We ran HSE06 on C on O's site next to Nb on Hf's site in monoclinic HfO2 in P21/c (charge -2, spin 1/2, on the O site with 4 Hf at a mean 2.20 Å, about C1 symmetry, nucleus: Hf with 6 O at 2.08 to 2.29 Å and 1 C at 2.17 Å, 3.88 Å from the atom with the most spin) (remark: hardly checked against measurements for such a metal; the isotropic part lacks core polarization) and found that its ¹⁷⁷Hf Fermi contact hyperfine interaction is 9.51 MHz and its ¹⁷⁷Hf anisotropic hyperfine parameter b (A∥ = a + 2b) is 0.66 MHz.
When a defect pair of an yttrium-on-hafnium substitution and an interstitial hydrogen atom (Y_Hf–H_i) in ordered Hf0.5Zr0.5O2 in Pc, monoclinic (polar orthorhombic phase, Hf and Zr in alternate (001) planes, charge -1, spin 1/2, about C1 symmetry, nucleus: Hf with 7 O at 2.06 to 2.20 Å, 3.38 Å from the atom with the most spin) is calculated with PBEsol on HSE06 geometries (remark: hardly checked against measurements for such a metal; this charge is never the stable one; the isotropic part lacks core polarization), the ¹⁷⁷Hf Fermi contact hyperfine interaction is -3.97 MHz and the ¹⁷⁷Hf anisotropic hyperfine parameter b (A∥ = a + 2b) is 1.89 MHz.